Computed values

DFT-r2SCAN gives TaCuGaAl (space group #47) a mean ε2 over 800–2500 nm (interband only, no Drude term) of 13.
r2SCAN+rVV10 predicts that La6GeP2Te3 (space group #12) has a mean ε2 over 800–2500 nm (interband only, no Drude term) of 3.9.
r2SCAN+rVV10 predicts that La5IrSe4 (space group #139) has a mean ε2 over 800–2500 nm (interband only, no Drude term) of 18.
DFT-r2SCAN predicts that ScAl2Sn (space group #139) has a mean ε2 over 800–2500 nm (interband only, no Drude term) of 31.